DFT results

Within r2SCAN+rVV10, a surface Ge atom (bonded to 3 Ge, and to O of the adsorbate; 0.7 Å below the adsorbate-free surface's top heavy atom) beside intact adsorbed MeOH on clean Ge(100)-p(2×2) with buckled dimers (adsorbed at an areal density of 0.78/nm²) is found to have a shortest bond length Ge-Ge of 2.47 Å, a longest bond length Ge-Ge of 2.55 Å and a bond length Ge-O (to the adsorbate) of 2.13 Å.